Simulation summary

MFM capacitor of o-phase (Pca21) Hf0.5Zr0.5O2 (001) with its TaN(001) top and bottom electrodes shorted, 8 cation planes thick, ordered alloy, rock-salt TaN strained to fit the film, abrupt single-domain model, polarization counted from cubic fluorite, at the interface that the polarization points away from; r2SCAN+rVV10 (remark: not checked against measurements; the electrode is strained by up to 6.9%; the film reconstructed here); Zr(film)–N(electrode) contacts per unit interface area: 1.9 per nm²; length of the shortest contact between zirconium in the film and nitrogen in the electrode: 2.34 angstrom; average Zr–N contact length (Zr in the film, N in the electrode): 2.34 angstrom; Hf(film)–Ta(electrode) contacts per unit interface area: 13.3 per nm²; length of the shortest contact between hafnium in the film and tantalum in the electrode: 3.20 angstrom; average Hf–Ta contact length (Hf in the film, Ta in the electrode): 3.53 angstrom
MFM capacitor at V = 0 (film: Pca21 Hf0.5Zr0.5O2 (111), both electrodes: MoN (0001) with N termination), 6 cation planes thick, ordered alloy, NiAs-type MoN strained to fit the film, abrupt single-domain model, polarization counted from cubic fluorite, at the interface that the polarization points toward; r2SCAN+rVV10 (remark: not checked against measurements; the electrode is strained by up to 5.4%; an electrode reconstructed); Zr(film)–N(electrode) contacts per unit interface area: 8.8 per nm²; length of the shortest contact between zirconium in the film and nitrogen in the electrode: 2.33 angstrom; average Zr–N contact length (Zr in the film, N in the electrode): 2.55 angstrom; Zr(film)–Mo(electrode) contacts per unit interface area: 6.6 per nm²; length of the shortest contact between zirconium in the film and molybdenum in the electrode: 3.40 angstrom; average Zr–Mo contact length (Zr in the film, Mo in the electrode): 3.66 angstrom